First-principles data

Compound & System & Theory & Remark & ΔE_elec of the first intermediate (adduct) vs. separated reactants [kJ/mol] & ΔE(TS2) relative to separated reactants, Ge-F bond formation with H transfer [kJ/mol] & Electronic energy ΔE of intermediate 2 (adduct) referenced to the free reactants [kJ/mol] & Electronic energy of the germanium–oxygen bond cleavage transition state (TS3) referenced to the infinitely separated reactants [kJ/mol] & Electronic energy ΔE of the third reaction intermediate (adduct) measured from the separated reactants [kJ/mol] \\
\hline
Ge–O bond cleavage in Ge(OH)F2-OGe(OH)3 (a cluster model of GeO2) by HF2⁻ in aqueous solution & 3 further explicit waters, etchant at 1 mol/L, associative path & ωB97M-V/SMD//B3LYP-D4 & this method missed its lab check & -91.1 & -82.1 & -116.5 & -96.1 & -117.6 \\